Computed values

RPBE//rev-vdW-DF2 predicts that Mo(CH2CHCHCH2)3 adsorbed on Mo(110) precovered with 9.1 CO per nm² (1.75 nm² cell) (remark: the same calculation in rev-vdW-DF2 missed its lab check on clean surfaces; the program warned about an electronic state; includes a transfer of charge that depends on the cell, and is probably overstated; an adsorbed state may be short-lived; it binds differently on the clean surface) has a change in adsorption energy from the clean surface (positive if weaker) of 3.11 eV. rev-vdW-DF2 gives SiCl4 on the Co/Si-terminated (100) surface of CoSi at an initial Cl coverage of 6.8 atoms nm⁻² (cell cross-section 1.17 nm^2) (remark: this method missed its lab check on clean surfaces; it binds differently on the clean surface) a change in adsorption energy from the clean surface (positive if weaker) of 0.27 eV. rev-vdW-DF2 predicts that adsorbed SiH3Cl on the Ni-terminated δ-phase Ni2Si(100) slab (lattice parameters b < a < c) with a preadsorbed CH2CHCH2 coverage of 2.9 nm⁻² (cell cross-section 1.05 nm^2) (remark: this method missed its lab check on clean surfaces; the layer rearranges into a higher form than its reference, and a lower one may exist; it may split as it lands) has a change in adsorption energy from the clean surface (positive if weaker) of 0.73 eV. r2SCAN+rVV10//rev-vdW-DF2 gives HCHO adsorbed on the (0001) surface of ruthenium precovered with 1.3 dmpd per nm² (1.59 nm² cell, dmpd: 2,4-dimethylpentadienyl) (remark: the same calculation in rev-vdW-DF2 missed its lab check on clean surfaces; the clean surface's cell may differ in width) a change in adsorption energy from the clean surface (positive if weaker) of -0.07 eV. RPBE//rev-vdW-DF2 gives adsorbed CH3O on the rhodium (111) surface already bearing 1.9 methylcyclopentadienyl groups per square nanometer (cell cross-section 1.57 nm^2) (remark: the same calculation in rev-vdW-DF2 missed its lab check on clean surfaces; the clean surface's cell may differ in width) a change in adsorption energy from the clean surface (positive if weaker) of 0.18 eV. r2SCAN+rVV10//rev-vdW-DF2 predicts that PtCl2(CO)2/PtSi(011) (b < a < c setting, Si-terminated) with 5.7 Cl/nm² preadsorbed (cell cross-section 1.58 nm^2) (remark: the same calculation in rev-vdW-DF2 missed its lab check on clean surfaces; a pose with a barely broken bond is lower; an adsorbed state may be short-lived; it may split as it lands; the clean surface was searched harder than the layer; it binds differently on the clean surface) has a change in adsorption energy from the clean surface (positive if weaker) of 1.55 eV. RPBE//rev-vdW-DF2 gives SiH3SiHSiH3 adsorbed on Br-precovered (7.9 nm⁻²) Si-terminated TaSi2(10-12) (cell cross-section 1.53 nm^2) (remark: the same calculation in rev-vdW-DF2 missed its lab check on clean surfaces; the surface itself rearranges; an adsorbed state may be short-lived; an adsorbate has partly split; the layer has a lower arrangement that the search missed; may include a further rebuilding of the surface) a change in adsorption energy from the clean surface (positive if weaker) of 2.19 eV. rev-vdW-DF2 gives RuF5 adsorbed on F-precovered (11.2 nm⁻²) Al-terminated RuAl(100) (cell cross-section 1.07 nm^2) (remark: this method missed its lab check on clean surfaces; the surface itself rearranges; the layer rearranges into a higher form than its reference, and a lower one may exist; it may split as it lands) a change in adsorption energy from the clean surface (positive if weaker) of 3.79 eV. optB88-vdW//rev-vdW-DF2 gives BH2 adsorbed on the Ir(211) surface with 1.6 preadsorbed acetylacetonate ligands per nm² (1.82 nm² cell, acac: acetylacetonate) (remark: the same calculation in rev-vdW-DF2 missed its lab check on clean surfaces; the layer rearranges into a lower form than its reference; an adsorbed state may be short-lived; the search may have missed a lower arrangement of the layer; the clean surface's cell may differ in width) a change in adsorption energy from the clean surface (positive if weaker) of 0.08 eV. RPBE//rev-vdW-DF2 gives NbBr5 adsorbed on Si-terminated NbSi2(10-12) precovered with 6.5 CH3 per nm² (1.53 nm² cell) (remark: the same calculation in rev-vdW-DF2 missed its lab check on clean surfaces; the surface itself rearranges; includes a transfer of charge that depends on the cell, and is probably overstated; it may split as it lands; an adsorbed state may be short-lived; may include a further rebuilding of the surface; it binds differently on the clean surface) a change in adsorption energy from the clean surface (positive if weaker) of 1.01 eV. optB88-vdW//rev-vdW-DF2 gives SiH4 adsorbed on F-precovered (17.7 nm⁻²) Si-terminated Mo3Si(110) (cell cross-section 1.35 nm^2) (remark: the same calculation in rev-vdW-DF2 missed its lab check on clean surfaces; the surface itself rearranges; it may split as it lands; it binds differently on the clean surface) a change in adsorption energy from the clean surface (positive if weaker) of 0.98 eV. RPBE//rev-vdW-DF2 gives Ti(CH3)Cl3 adsorbed on Si-terminated C54-TiSi2(111) precovered with 17.6 H per nm² (1.36 nm² cell) (remark: the same calculation in rev-vdW-DF2 missed its lab check on clean surfaces; the surface itself rearranges; the layer rearranges into a higher form than its reference, and a lower one may exist; it may split as it lands; an adsorbed state may be short-lived; the layer has a lower arrangement that the search missed; the search may have missed a lower arrangement of the layer; may include a further rebuilding of the surface) a change in adsorption energy from the clean surface (positive if weaker) of 1.20 eV.